Computed values

subsurface interstitial F under the stepped Rh(211) surface, 1.4 F atoms/nm², most stable site 2.15 to 4.3 Å deep
functional: rev-vdW-DF2
remark: metastable, as a structure with a displaced host atom lies lower
vibrational frequency of F in the fixed host (lowest of three modes): 385 cm⁻¹
vibrational frequency of F in the fixed host (middle of three modes): 416 cm⁻¹
vibrational frequency of F in the fixed host (highest of three modes): 496 cm⁻¹

amorphous oxide of Ga and Zn in the atomic ratio 1:1, O atom (bonded to 2 Ga and 2 Zn; to 1 Ga and 2 Zn without the defect; 2.59 Å from the defect) at interstitial H (charge -1; as H on metal; nearest metals Zn at 1.6 Å, Zn at 1.8 Å, Ga at 3.1 Å, Ga at 3.2 Å and Zn at 3.3 Å)
functional: r2SCAN meta-GGA
remark: such values missed their lab check; a learned potential made the glass; usually not the lowest form at this charge
quadrupole coupling C_Q of ¹⁷O: -2.84 MHz
field-gradient asymmetry η: 0.37

AlAs (F-43m), Al-site Si in the core of the 90° Al-core Shockley partial, Burgers vector 1/6⟨112⟩, line along ⟨110⟩, glide plane (111), core structure: glide set, with the double-period reconstruction, one defect per 16.1 Å of line
functional: dielectric-dependent r2SCAN hybrid on r2SCAN geometries
remark: the same calculation in r2SCAN missed its lab check in Si; includes the potential of a charged line, which depends on the cell
binding energy to the dislocation (positive if they attract, charge +1): 1.23 eV

Pca2_1 ZrO2:(Y,Gd) with 3.12% Y and 3.12% Gd on the cation sublattice and 1.56% charge-compensating V_O on the O sublattice, zero stress, single Zr30YGdO63 SQS, homogeneous polarization switching via the tetragonal phase
functional: HSE06 on r2SCAN+rVV10 geometries
remark: 4f levels left out
calculated band gap (at the transition state): 5.1 eV

3C-SiC (F-43m), sulfur interstitial, at the lowest point of the migration energy curve
functional: r2SCAN meta-GGA
remark: depends on the cell's size; not checked against measurements
relaxation volume (charge 0): 18.5 Å³

amorphous InGaZnO4 surface with OH at an areal density of 6.9 nm⁻², C atom (in C4H13N2OSn; bonded to 3 H and N; C-N 1.48 Å; one of 2 alike) of the adsorbed product of the step O-Sn(NMe2)3* + H2O → O-Sn(NMe2)2(OH)* + HNMe2 (earlier: Sn(NMe2)4 binds at O-H and loses NMe2 as HNMe2), θ = 0.86 nm⁻²
functional: r2SCAN ΔSCF on r2SCAN+rVV10 geometries
remark: not checked against measurements; one small patch, and a learned potential made the glass; the surface is metastable, as it has a lower form; the product may have lower forms
core-level C 1s binding-energy shift (relative to C bonded to 3 H and N in gaseous Sn(NMe2)4): -0.81 eV
initial-state part of the C 1s shift (relative to C bonded to 3 H and N in gaseous Sn(NMe2)4): 0.05 eV
final-state (screening) part of the C 1s shift (relative to C bonded to 3 H and N in gaseous Sn(NMe2)4): -0.86 eV

zinc-blende GaP (F-43m), substitutional hafnium on the gallium site, charge 0, spin 1/2, about D2 symmetry, nucleus: P with 4 Ga at 2.35 to 2.36 Å, 5.97 Å from the atom with the most spin, mean of 4 alike
functional: DD-PBE0 on HSE06 geometries
net spin on the atom (in its Voronoi cell): 0.003 electrons

solid C8H24B2N2 (SMILES CC(C)(C)[NH+]1[BH2-][NH+](C(C)(C)C)[BH2-]1), molecular crystal, space group 61 (Pbca), unit cell of 4 formula units
functional: rev-vdW-DF2
remark: this method missed its lab check on differences between like compounds; probably too high, as the crystal has no thermal expansion or disorder
sublimation entropy at 298 K and 1 bar: 201 J/(mol K)

gas-phase reaction of MoF5 with (CH3)3CNH2 to form Mo((CH3)3CNH)F4 by proton transfer and HF elimination
functional: r2SCAN-D4//ωB97X-D3(BJ)
remark: the same calculation in ωB97M-V missed its lab check on activation energies
activation enthalpy at 298 K (from separated reactants, doublet path): -21.9 kJ/mol

hydroxylated anatase TiO2(001), with 4.7 terminal OH per nm², surface Ti atom (bonded to 5 O, and to I of the adsorbate; 1.5 Å below the adsorbate-free surface's top heavy atom) beside reacted SiH2I2 (split into H2ISi (on O) and I (on Ti)), coverage 0.78 per nm²
functional: PBEsol ΔSCF on r2SCAN+rVV10 geometries
remark: its lab check passed, but had no case like this; the real surface's full reconstruction is left out; its calibration, in a metal, may not carry over; other products may be lower; less sure for a transition metal in a compound
core-level Ti 2p3/2 binding energy (from the vacuum level of the adsorbate-free surface, calibrated to one measured line): 462.63 eV

WN (Pm-3m), boron interstitial, ground-state configuration, B adjacent to 6 W
functional: r2SCAN meta-GGA
vibrational energy ħω of B in the fixed host (lowest of three modes): 95 meV
vibrational energy ħω of B in the fixed host (middle of three modes): 95 meV
vibrational energy ħω of B in the fixed host (highest of three modes): 95 meV

added bromine atom in amorphous Ti42Si8N50, mean of the model structures
functional: r2SCAN meta-GGA
remark: not checked against measurements; the glass itself settled at a site, which makes this unsure; a most stable site has a host atom moved to another place, and a lower one may have been missed; an unconverged hop may be higher; leaves out a cell with no converged saddle; a learned potential made the glass
zero-point correction to the activation energy of diffusion: 0.00 eV